First-principles data

Formula & Symmetry & Case & Functional & Remark & Result \\
\hline
CoPtFeMn & Pmmm & (100)-plane biaxial strain: +0.5% & DFT-PBE & - & D(E) averaged from about 0.4 eV below to about 0.4 eV above EF 1.185 states/eV per atom; largest local spin magnetic moment μ_spin 3.039 μ_B; energy difference ΔE with respect to the unstrained lattice 0.401 meV/atom; average in-plane normal stress (+ tensile, − compressive) 1.120 GPa \\
MoTiN2 & Cc & +1.5% (100) biaxial strain, out-of-plane dimension fixed & optB88-vdW & - & D(E) averaged from about 0.4 eV below to about 0.4 eV above EF 0.408 states/eV per atom \\
ZrNb5N6 & P-3m1 & in the unit cell of Hf5ZrN6 & DFT (LDA) & - & D(E) averaged from about 0.4 eV below to about 0.4 eV above EF 0.503 states/eV per atom \\
V2Ti4ZrN7 & R3m & - & rVV10 & - & D(E) averaged from about 0.4 eV below to about 0.4 eV above EF 0.545 states/eV per atom \\
Hf4SSe6Te & P3m1 & under uniaxial strain of +3% in the [1-100] direction & DFT-PBE & - & D(E) averaged from about 0.4 eV below to about 0.4 eV above EF 0.118 states/eV per atom \\
WSi3C4 & P3m1 & - & DFT-PBE & doubtful: the average over energy may be far from the value at the Fermi level itself, and can even change the other way & D(E) averaged from about 0.4 eV below to about 0.4 eV above EF 0.197 states/eV per atom \\
CrW2O9 & P4/mmm & - & DFT-PBEsol & - & D(E) averaged from about 0.4 eV below to about 0.4 eV above EF 0.362 states/eV per atom; spin polarisation near the Fermi level -12.95 %; largest local spin magnetic moment μ_spin 0.160 μ_B \\
ZnFe5O8 & F-43m & under uniaxial strain of -0.5% in the [111] direction & DFT-PBEsol & not the ground state & D(E) averaged from about 0.4 eV below to about 0.4 eV above EF 0.751 states/eV per atom; spin polarisation near the Fermi level -94.43 %; largest local spin magnetic moment μ_spin 3.364 μ_B; energy difference ΔE with respect to the unstrained lattice 0.076 meV/atom; σ (uniaxial, tension positive) -0.556 GPa \\